Calculations on an otherwise bare In₂O₃(111) slab in the bixbyite structure carrying 6.8 adsorbed HCl per nm² (simulation cell with a 1.78 nm² cross-section parallel to the surface) with r²SCAN+rVV10 (remark: a rebuilt layer, which a real surface needn't reach; from a provisional projection) yield an ICOHP(Cl-In), mean for added Cl bonded to 1 In of -4.98 eV and an ICOBI-derived mean bond order of Cl–In bonds formed by added Cl having 1 In in the first coordination shell of 0.71.